First-principles data

Crystal & Case & Method & Remark & Oxygen-17 quadrupolar coupling C_Q [MHz] & Quadrupolar asymmetry parameter ηQ \\
\hline
amorphous form of InGaZnO4 & O atom (neighbours Ga at 1.93 Å (which has 4 O), Zn at 1.96 Å (3 O), In at 2.13 Å (5 O), In at 2.48 Å (5 O); 2.03 Å from the defect) at an O vacancy (charge +2; the missing O was bonded to 2 In and 1 Zn; nearest metals In at 1.9 Å, In at 2.3 Å, Zn at 2.4 Å, Ga at 3.4 Å and Ga at 3.5 Å) & HSE06 on r2SCAN geometries & such values missed their lab check; a learned potential made the glass; includes a lasting rearrangement of the glass & -1.01 & 0.54 \\